DFT results

Within r²SCAN, Si substituting for Al at the Σ5 (310)[001] symmetric tilt grain boundary in CsCl-type RuAl (1.18 solute atoms per nm²) (remark: not checked against measurements) is found to have a lowest segregation energy relative to the same kind of site in bulk RuAl (negative if bound) of -0.28 eV.